{"compound": "InF3(01-12)", "system": "reaction In(acnac)2* + F* + Hacnac(g) → In(acnac)3* + HF(g) (acnac = 4-iminopent-2-en-2-olate) at a top In atom (originally bonded to 6 F), 1.17 nm² cell", "method": "r2SCAN+rVV10", "remark": "not checked against measurements; a state may be metastable; crowded by its periodic images", "ΔE_rxn for the ligand-uptake step [eV]": 0.66}
{"compound": "amorphous ZrF4", "system": "reaction ZrH2* + F* + H2(g) → ZrH3* + HF(g) at a top Zr atom (originally bonded to 6 F), A = 1.39 nm² per surface cell", "method": "r2SCAN+rVV10", "remark": "not checked against measurements; one site of one small amorphous model", "ΔE_rxn for the ligand-uptake step [eV]": 1.97}
{"compound": "α-AlF3(01-12) with one added AlF3 unit", "system": "reaction Al* + F* + Hacnac(g) → Al(acnac)* + HF(g) (acnac = 4-iminopent-2-en-2-olate) at the added Al atom (originally bonded to 5 F), 1.92 nm² cell", "method": "HSE06-D3(BJ)//r2SCAN+rVV10", "remark": "not checked against measurements; a state may be metastable", "ΔE_rxn for the ligand-uptake step [eV]": -0.55}
{"compound": "clean CaO(100)", "system": "reaction Ca(HCOO)* + HCOOH(g) → Ca(HCOO)2* + H* (on O) at a top Ca atom (originally bonded to 5 O), A = 1.37 nm² per surface cell", "method": "ωB97M-V//r2SCAN+rVV10", "remark": "not checked against measurements; a state may be metastable", "ΔE_rxn for the ligand-uptake step [eV]": -2.00}
{"compound": "fluorinated monoclinic HfO2(-111) surface at a F coverage of 18.3 nm⁻²", "system": "reaction Hf(NH2)2* + F* + NH3(g) → Hf(NH2)3* + HF(g) at a top Hf atom (originally bonded to 6 F; already out on the surface, 6.3 Å from its lattice site), rebuilt surface, 1.31 nm² simulation cell", "method": "ωB97M-V//r2SCAN+rVV10", "remark": "not checked against measurements; the surface has many rebuilt forms, and lower ones may exist; the surface is metastable, as it has a lower form", "ΔE_rxn for the ligand-uptake step [eV]": 0.62}
{"compound": "clean CuO(111)", "system": "reaction Cu(acnac)* + Hacnac(g) → Cu(acnac)2* + H* (on O) (acnac = 4-iminopent-2-en-2-olate) at a top Cu atom (originally bonded to 3 O), A = 1.39 nm² per surface cell", "method": "RPBE//r2SCAN+rVV10", "remark": "not checked against measurements; a state may be metastable; another spin state is close in energy; includes a change of distant moments; its electronic state is in doubt; r2SCAN+rVV10 distorts this crystal's cell", "ΔE_rxn for the ligand-uptake step [eV]": 0.23}
{"compound": "(110)-oriented CuCl surface", "system": "reaction Cu* + Cl* + iPrOH(g) → Cu(OiPr)* + HCl(g) at a top Cu atom (originally bonded to 3 Cl), A = 1.60 nm² per surface cell", "method": "r2SCAN+rVV10", "remark": "not checked against measurements; the whole slab distorted, so it may not be the real surface", "ΔE_rxn for the ligand-uptake step [eV]": 0.70}
{"compound": "pristine β-Ga2O3(010)", "system": "reaction Ga* + Hacac(g) → Ga(acac)* + H* (on O) at a top Ga atom (originally bonded to 3 O), A = 1.37 nm² per surface cell", "method": "HSE06-D3(BJ)//r2SCAN+rVV10", "remark": "not checked against measurements; the surface is metastable, as it has a lower form", "ΔE_rxn for the ligand-uptake step [eV]": -3.82}